Computed values

SCAN+rVV10 run on Na3TaSe4 in I-42m (remark: doubtful: it includes the strain energy of another functional's geometry) finished: formation energy from the elements = -1.06 eV per atom
HSE06 hybrid DFT run on Al4N3P in Amm2, #38 (remark: doubtful: it includes the strain energy of another functional's geometry) finished: formation energy from the elements = -1.02 eV per atom
r2SCAN meta-GGA run on CaCuAuGeS4 in C2, #5 (remark: doubtful: it relaxed to a cell whose proportions differ from the given one's by over 8%) finished: formation energy from the elements = -0.81 eV per atom
HSE06 hybrid DFT run on Ba3Nb2TiO9 in P-3m1, #164 finished: formation energy from the elements = -3.02 eV per atom
SevenNet-0 (machine-learned potential) run on Mn2PtNi6 in C2/m, #12 finished: formation energy from the elements = -0.12 eV per atom
DFT-LDA run on AgCd2GaSe4 in Pm, #6 finished: formation energy from the elements = -0.34 eV per atom
PET-OMat-S (machine-learned potential) run on FePdPt2Ni4 in P-4m2 finished: formation energy from the elements = -0.11 eV per atom
HSE06 hybrid DFT run on In2AsB2P5 in I-4m2, #119 (remark: doubtful: it includes the strain energy of another functional's geometry) finished: formation energy from the elements = 0.21 eV per atom
DFT (PBEsol) run on Zr3Ga in Pm-3m finished: formation energy from the elements = -0.38 eV per atom
PBE+U run on Li4BiMn3O8 in R-3m, #166 finished: formation energy from the elements = -1.95 eV per atom
DFT (PBEsol) run on ordered CuS0.75Se0.25 in P-4m2, #115 finished: formation energy from the elements = -0.19 eV per atom
PET-OMat-S (machine-learned potential) run on In2AsAl2P5 in I-4m2 finished: formation energy from the elements = -0.22 eV per atom
DFT-LDA run on MnIr3O8 in R-3m, #166 (remark: doubtful: it includes the strain energy of another functional's geometry) finished: formation energy from the elements = -1.05 eV per atom
MACE-MPA-0 (machine-learned potential) run on Co3B2 in Imma, #74 finished: formation energy from the elements = -0.05 eV per atom
HSE06 hybrid DFT run on InNbP2O8 in C2/m, #12 finished: formation energy from the elements = -2.35 eV per atom
SCAN+rVV10 run on SrInSn4 in Immm finished: formation energy from the elements = -0.34 eV per atom
HSE06 hybrid DFT run on CaCuAl4Ge2 in R-3m (remark: doubtful: it includes the strain energy of another functional's geometry) finished: formation energy from the elements = -0.33 eV per atom
r2SCAN meta-GGA run on ZrTaAg8 in Cmmm, #65 finished: formation energy from the elements = 0.11 eV per atom
r2SCAN meta-GGA run on ordered FeAsTe0.5Se0.5 in P-1, #2 finished: formation energy from the elements = -0.18 eV per atom
mBEEF run on HgSbTe2 in Amm2, #38 finished: formation energy from the elements = -0.03 eV per atom
PET-MAD-S 1.6 (machine-learned potential) run on BaGaSiF in P4/nmm, #129 finished: formation energy from the elements = -1.78 eV per atom
OFR2 run on Ba6W3O14 in P3, #143 (remark: doubtful: it includes the strain energy of another functional's geometry) finished: formation energy from the elements = -2.59 eV per atom
MACE-MPA-0 (machine-learned potential) run on low-temperature monoclinic barium bismuthate in P21/c, #14 finished: formation energy from the elements = -1.98 eV per atom
DFT-LDA run on ScAuGa in P-6m2, #187 (remark: doubtful: it includes the strain energy of another functional's geometry) finished: formation energy from the elements = -0.78 eV per atom